First-principles data

At the r2SCAN+rVV10 level, the band of the C-H stretch of CH bonded to two C and Ru (4 modes per cell) at the reacting site after the step O-H* + Ru(EtCp)(dmpd) → O-Ru(EtCp)* + Hdmpd (dmpd = 2,4-dimethylpentadienyl) on α-cristobalite SiO2(101) surface with 4.9 single silanol groups per nm² (A_cell = 1.6 nm²) (remark: the product may have lower forms) shows an avg. bond length (stretching bonds) of 1.082 Å and an axial component of the bond's Cartesian interatomic force constant of 33.5 eV/Å².
According to PBEsol, the band of the Si-P stretch of PH2 bonded to Si (mixed with the motion of the slab's own bonds; one mode per cell) at the reacting site after the step PH3(g) → PH2* + H* (at an adatom and the nearest rest atom (bare Si and bare Si)) on clean Si(111)-2×2 with adatoms (A_cell = 1.5 nm²) (remark: the product may have lower forms) has an avg. bond length (stretching bonds) of 2.271 Å.